[transition-state theory on HSE06-D3(BJ)//r2SCAN+rVV10] adsorbate-free amorphous HfO₂, reaction MoO2Cl2 → MoO2Cl* + Cl* at a full inhibitor layer of aniline (bound by aniline → C6H6N* + H*; 1.7 per nm²), less one molecule per cell,, surface cell area 1.19 nm², p = 10 Pa (remark: not checked against measurements; an upper limit; one patch of a glass that a learned potential made; the reference layer relaxed to a lower form; with estimated vibrations): log10(net TOF / s⁻¹) at 250 °C, without competing reactions = 4.2, log10(net TOF / s⁻¹) at 400 °C, without competing reactions = 4.2, log10(net TOF / s⁻¹) at 550 °C, without competing reactions = 4.0